When Bi at the Se position (site 2 of 3) in monoclinic PdTa₂Se₆ (space group C2/m) (site fraction 1/18) is calculated with rev-vdW-DF2, the electronic density of states near the Fermi level (within about 0.4 eV) is 0.292 states/eV per atom.
When Pd at the Ag position in tetragonal InAgZr₂ (space group P4/mmm) (site fraction 1/8) is calculated with r2SCAN+SOC, the electronic density of states near the Fermi level (within about 0.4 eV) is 0.752 states/eV per atom.